Na₄Ag₂PSb in #38, S-for-Sb substitution, 1 in 4 by AM05 (remark: doubtful: it includes the strain energy of another functional's geometry) -> substitution energy E_sub -0.39 eV
double perovskite La₂CoPtO₆ by DFT (PBEsol) (remark: without LO-TO splitting) -> ω_max(Γ) 556 1/cm
LaBiO₂Te in #42 by DFT (PBEsol) -> mean atomic volume 20.6 Å³/atom
Pb3S2I2, (110) film, about 12 Å thick (on the ordered crystal's own axes), with Ge for the outermost Pb by DFT (r2SCAN) -> ionization potential 5.88 eV
MnFe₃N₄ in #121 by DFT (LDA) -> average DOS within approximately ±0.4 eV of the Fermi level 0.803 states/eV per atom
SrPt₂CuSi₂ in #164, (101̄0) face, 3.6 Å film by DFT (PBEsol) -> calculated bandgap energy 0.00 eV
Fe6Co2PdPtNi6 in Fmm2 by DFT (PBEsol) -> mean atomic volume 11.3 Å³/atom
Ti3V2C5 in C2/m, neutral C vacancy (site 2 of 3), 30-atom cell by DFT (PBEsol) -> average DOS within approximately ±0.4 eV of the Fermi level 0.316 states/eV per atom
Nb₃C₂ in #127 by DFT (r2SCAN) -> a-axis length 6.180 Å, unit-cell edge length c 3.176 Å, theoretical density 8.291 g/cc, average distance from each atom to its closest neighbor 2.317 Å, mean interatomic distance between niobium and its 4 nearest neighbouring atoms 2.379 Å
MgScAu₂Si₂ in #187, (112̄0) face, 6.3 Å film by hybrid DFT (HSE06) -> calculated bandgap energy 0.00 eV
MgCd₂Hg₂Te₅ in #160, (112̄0) face, 6.9 Å film by hybrid DFT (HSE06) -> ionization potential 5.62 eV
Y2Zn5Si in P21/m, neutral O interstitial, 32-atom cell, from the pure elements by hybrid DFT (HSE06) (remark: doubtful: it includes the strain energy of another functional's geometry) -> defect formation enthalpy ΔH_f -3.21 eV
FeCo2Ga in Fm-3m, (110) surface, 4.0 Å film by DFT (PBEsol) -> average DOS within approximately ±0.2 eV of the Fermi level 1.059 states/eV per atom, spin polarization ratio near the Fermi energy -46.50 %, largest atomic spin magnetic moment 2.712 μ_B
Al₂S₃ in #109, neutral missing Al atom, 40-atom cell by TASK (remark: doubtful) -> calculated largest energy gap near the Fermi level 2.018 eV [observed: undoped Al2S3 (P61): band gap 4.1 eV]
CdHgZnTe₃ in #156, Ga-for-Zn substitution (site 2 of 2), 1 in 8 by DFT (r2SCAN) -> a-axis length 4.554 Å, unit-cell edge length c 22.27 Å, avg. dopant–NN distance (4 neighbors) 2.788 Å, relative change in volume per atom 0.859 %
Ba₂LaRuS₃O₃ in #42 by SOGGA (remark: doubtful: it includes the strain energy of another functional's geometry) -> heat of formation -1.80 eV atom⁻¹
Cu₃AsS₂Se₂ in #42, Sn-for-As substitution, 1 in 4 by PET-OMat-S (machine-learned potential) -> substitution energy E_sub -1.07 eV
Ag₂In₂GeSe₆ in #9, neutral missing Ag atom (site 1 of 2), 44-atom cell, from the pure elements by SCAN+rVV10 (remark: doubtful: it includes the strain energy of another functional's geometry) -> defect formation enthalpy ΔH_f 1.00 eV
CaPb2Te3 in Immm, (010) surface, 12.8 Å film by DFT (r2SCAN) -> ionization potential 4.68 eV
Pb₃Sn₂S₄Se in #107, Bi-for-Sn substitution (next to 2 S and 4 Se), 1 in 10 by r²SCAN+rVV10 -> calculated highest occupied to lowest unoccupied eigenvalue gap 0.000 eV
SrZnOTe in P63mc, (11-20) surface, 6.2 Å film by HISS -> EA 1.99 eV
Li3ZnSc8Ni4 in I4/mmm by GAM -> heat of formation -0.13 eV atom⁻¹
ZnCdGa in #129 by hybrid DFT (HSE06) -> calculated bandgap energy 0.00 eV
Cu₂Ge₃O₈ in #12, (100) face, 4.8 Å film by DFT (r2SCAN) (remark: not the ground state) -> net magnetic moment μ 0.15 Bohr magnetons per atom